Calculations on a neutral Au interstitial in Fr4AuCl3 in Cmmm (32-atom cell, from the pure elements) with r2SCAN+rVV10 (remark: doubtful: it includes the strain energy of another functional's geometry) yield an E<sub>f</sub> of 1.40 eV.
With SevenNet-0 (machine-learned potential), we obtain for a substitutional silver impurity at the zinc site in Al<sub>3</sub>Ru<sub>2</sub>Zn in #123 (1 in 4) an energy of substitution of -0.05 eV.
With GW (G0W0@r2SCAN), we obtain for Nb<sub>3</sub>O<sub>10</sub>V in #1 a computed bandgap of 3.30 eV.
With r2SCAN meta-GGA, we obtain for ordered Mg<sub>0.5</sub>Cd<sub>0.5</sub>O(0 0 1) surface in #59 (12.8 Å film) an ionisation energy of 5.01 eV.
Calculations on Al<sub>6</sub>Co<sub>2</sub>Ni<sub>3</sub>Ru in #10 with SevenNet-l3i5 (machine-learned potential) yield a formation energy from the elements of -0.68 eV atom⁻¹.
Calculations on As<sub>2</sub>LaPd<sub>2</sub>Sr in #44 with r2SCAN meta-GGA yield a mean bond length at the Sr site for 12-fold coordination of 3.283 Å.
With PET-OMat-S (machine-learned potential), we obtain for Ag<sub>4</sub>MnPt<sub>4</sub> in #8 a formation energy from the elements of -0.06 eV atom⁻¹.
Calculations on a substitutional bromine impurity at the tellurium site (site 1 of 4) in Cd<sub>7</sub>Se<sub>3</sub>Te<sub>4</sub> in #160 (1 in 12) with r2SCAN+D4 yield an energy of substitution of 0.25 eV.
With r2SCAN meta-GGA, we obtain for Fe<sub>2</sub>NiPd<sub>3</sub>(1 0 0) surface in #12 (11.8 Å film) a surface energy σ of 1.85 J/m².
With DFT-LDA, we obtain for Ge4Sn2SeTe5 in Cm (remark: doubtful: the cells may differ in a second way, such as a distortion that only some of them made, so their differences needn't come from the stated change) an average electron effective mass of 0.15 m_0.
With WC, we obtain for GeV in #198 an electronic DOS in a window of about ±0.2 eV centered on the Fermi energy of 0.540 states/eV per atom.
With DFT (PBEsol), we obtain for Zn substituting for Ga in Mo2GaC MAX phase in P63/mmc (1 in 8) an energy of substitution of 0.41 eV.
Calculations on GeMgO<sub>6</sub>Y<sub>2</sub>(11-20) surface in #148 (5.4 Å film) with HSE06 hybrid DFT yield an EA of 2.41 eV.
Calculations on a neutral nickel-site vacancy (site 1 of 3) in ordered YNi<sub>2</sub>Ge<sub>1.5</sub>Si<sub>0.5</sub> in #115 (30-atom cell) with r2SCAN meta-GGA yield an electronic DOS in a window of about ±0.4 eV centered on the Fermi energy of 0.491 states/eV per atom.
Calculations on the (1 0 1) facet of Ag<sub>2</sub>HgI<sub>4</sub> (silver tetraiodomercurate) in #121 (17.0 Å film) with HSE12s yield an EA of 4.08 eV.
Calculations on LiPbRhZr(1 1 0) surface in #216 (13.7 Å film) with r2SCAN+SOC yield a surface energy σ of 1.44 J/m².